titanium(IV) oxide (TiO2) [#139]; r2SCAN; ΔHf: -3.28 eV per atom [experiment: TiO2 (phase not stated): formation enthalpy = -909 kJ/mol (298 K)]